{"formula": "Tl₃TaS₃Se", "sg": "R3m, #160", "case": "V_Tl[0], supercell of 32 atoms", "xc": "r²SCAN+SOC", "calculated max. energy gap near E_F [eV]": 2.228, "calculated HOMO-LUMO energy gap ΔE_HL [eV]": 0.000}
{"formula": "Zr₂TiSe₃Te₃", "sg": "P3m1, #156", "case": "P_Se (site 3 of 3), 1 out of 12", "xc": "LDA", "remark": "doubtful: it includes the strain energy of another functional's geometry", "energy of substitution [eV]": 1.53}